We ran HSE06 on Fe_Mo in free-standing monolayer 2H-MoSe2 (remark: such sites, shapes and spins missed their lab check) and found that its separation between the Fe atom and its closest neighbour, Se, for q = +2 is 2.45 angstrom, its Bader partial charge on the Fe atom, cell charge +2 is 0.75 e, its separation between the Fe atom and its closest neighbour, Se, for q = +1 is 2.46 angstrom, its Bader partial charge on the Fe atom, cell charge +1 is 0.90 e, its separation between the Fe atom and its closest neighbour, Se, for q = -1 is 2.55 angstrom and its Bader partial charge on the Fe atom, cell charge -1 is 1.05 e. We ran HSE06 on Fe interstitial inside the layer of free-standing monolayer 2H-WSe2 (remark: the same atoms are lower as another defect; such sites, shapes and spins missed their lab check) and found that its separation between the Fe atom and its closest neighbour, Se, for q = 0 is 2.30 angstrom, its Bader partial charge on the Fe atom, cell charge 0 is 0.27 e, its separation between the Fe atom and its closest neighbour, W, for q = -1 is 2.15 angstrom and its Bader partial charge on the Fe atom, cell charge -1 is 0.24 e.